Calculated properties

crystal; symmetry; case; method; remark; calculated band gap [eV]
Ag2Cu7Al3(010); Imm2, orthorhombic; film thickness 16.6 Å; HSE06; -; 0.00
CuCdBi; F-43m, cubic; -; r²SCAN; -; 0.00
Pd5PtB4; C2, monoclinic; -; PBEsol; -; 0.00
AuAlTe2; I-42d; -; PBEsol; -; 0.24
La2Pd6Sn(10-11); P-3m1, trigonal; film thickness 15.4 Å; HSE06; -; 0.00
IrIn2O6; Pnnm, orthorhombic; -; TASK; -; 0.00
Ga2Si2O7(010); P21/c, monoclinic; film thickness 9.4 Å; HSEsol; -; 4.43
MgPt2In; -; (100) surface slab, film thickness ca. 8 Å, Miller indices {110} in the underlying tetragonal lattice, Al substitution at the outermost In positions; HSE06; -; 0.00
La3RhAu; Cmcm, orthorhombic; -; HSE06; -; 0.00
Ti5Ru3; -; (110) surface slab, around 9 Å in thickness; HSE06; -; 0.00
In5Sb3S3; Pmm2, orthorhombic; -; sX-LDA; doubtful: the gap is so narrow that the bands may be crossed or inverted; 0.12
LaPdGeN; P4/nmm, tetragonal; -; r²SCAN; -; 0.00
SrRhPdP2; I-4m2; -; r²SCAN; -; 0.00
MgZn3Te4; -; (11-20) surface slab, thickness ~11 Å, Se replacing the outermost Te atoms; HISS; -; 3.26
Nb2MoGe6(001); C222, orthorhombic; film thickness 20.1 Å; OFR2; -; 0.00
YZr3C2S2; P3m1; (11-20) surface, 5.2 Å film; r²SCAN; -; 0.00
GdSi; -; (010) surface slab, thickness ~8 Å, Zr replacing the outermost Gd atoms; HSE06; -; 0.00
CdZnO2(010); Pna21, orthorhombic; film thickness 13.7 Å; HSE06; -; 1.95
Pd8Cd7AuBi2; C2, monoclinic; -; HISS; -; 0.00
Mg3Ir2RhIn3; P-62m; -; HISS; -; 0.00
In4SnTe5; I4/mmm, tetragonal; -; HSE12s; -; 0.00
MgYScAl; F-43m, cubic; -; vdW-DF3-opt2; -; 0.00
YbAu2Si2; I4/mmm; -; HSE03; -; 0.00
NbRhNi2; P4/mmm, tetragonal; -; HSE06; -; 0.00
Fe2Co2Ni(100); I4mm, tetragonal; film thickness 6.1 Å; HSEsol; -; 0.00
CdZn4Se2Te3(010); Cm, monoclinic; film thickness 8.5 Å; HSE06; -; 2.56
Ti5Te(100); Cmmm, orthorhombic; film thickness 4.0 Å; HSE06; -; 0.00
ZrW2Mo3N6; P312; -; sX-LDA; -; 0.00
RbLi2F3(100); Immm, orthorhombic; film thickness 3.8 Å; HISS; -; 8.43
U3ReO12; Im-3m, cubic; -; HSE06; doubtful; 0.00
BiSb2GaTe6; Cm, monoclinic; -; HSE06+D3; -; 0.68
Ta2Nb3Ge; Cmmm, orthorhombic; -; OFR2; -; 0.00